Simulation summary

At the r2SCAN level, La2YRhAl3Si2 (Amm2) shows a resistivity times mean free path along worst axis of 39.8 ×10⁻¹⁶ Ω m².
At the r2SCAN level, Y2Sc4Si3O2 (I4/mmm) shows a resistivity times mean free path along worst axis of 87.7 ×10⁻¹⁶ Ω m² and a spin polarisation of current of 16 %.
According to r2SCAN, ScHf3N (Pmn21) has a resistivity times mean free path along worst axis of 40.4 ×10⁻¹⁶ Ω m².
According to r2SCAN, LaY2Ir2PtZn3 (Amm2) has a resistivity times mean free path along worst axis of 27.0 ×10⁻¹⁶ Ω m².
According to r2SCAN, Sc6GaS4 (Cmcm) has a resistivity times mean free path along worst axis of 38.2 ×10⁻¹⁶ Ω m².
According to r2SCAN, Fe3Ni3Al2 (Pmmm) has a resistivity times mean free path along worst axis of 11.4 ×10⁻¹⁶ Ω m² and a spin polarisation of current of 72 %.
At the r2SCAN level, PdPt2B (Pnma) shows a resistivity times mean free path along worst axis of 21.6 ×10⁻¹⁶ Ω m².
At the r2SCAN level, BaCa2YPt (P4/mmm) shows a resistivity times mean free path along worst axis of 33.5 ×10⁻¹⁶ Ω m² and a spin polarisation of current of 8 %.
According to r2SCAN, Y2AuSe (Cmcm) has a resistivity times mean free path along worst axis of 65.6 ×10⁻¹⁶ Ω m².
At the r2SCAN level, Ta2Pd9Cu (P4/mmm) shows a resistivity times mean free path along worst axis of 58.0 ×10⁻¹⁶ Ω m².
At the r2SCAN+rVV10 level, La2Y2S3 (C2/m) shows a resistivity times mean free path along worst axis of 37.4 ×10⁻¹⁶ Ω m².
According to r2SCAN, Sr3Ir2In3 (Cmcm) has a resistivity times mean free path along worst axis of 83.5 ×10⁻¹⁶ Ω m².
At the r2SCAN level, ThPt2 (I4/mmm) shows a resistivity times mean free path along worst axis of 23.5 ×10⁻¹⁶ Ω m².
At the r2SCAN level, Y4Au3Ge (Pmm2) shows a resistivity times mean free path along worst axis of 119 ×10⁻¹⁶ Ω m².
At the r2SCAN level, MoPt2Ge2Si (Pmc21) shows a resistivity times mean free path along worst axis of 49.5 ×10⁻¹⁶ Ω m².
At the r2SCAN level, Ag3Au5 (P-1) shows a resistivity times mean free path along worst axis of 13.6 ×10⁻¹⁶ Ω m².